DFT results

rVV10 run on LaCo₂BP [I4mm], substitutional yttrium impurity at the lanthanum site, 1/5 substitution (remark: doubtful: it includes the strain energy of another functional's geometry) finished: substitution energy = 0.10 eV